Formula & System & Theory & Remark & top of the occupied states relative to that of the polar orthorhombic Pca2_1 film, anion-aligned [eV] & Conduction-band offset relative to the polar Pca21 film (anion-aligned) [eV] \\
\hline
P21/c ZrO2 with 6.25% of the cations replaced by Ce & +3% biaxial strain relative to the polar phase's (001) plane, lowest-energy orientation for this phase, one Zr30Ce2O64 SQS cell & HSE06 on r2SCAN+rVV10 geometries & not checked against measurements & 0.00 & 0.26 \\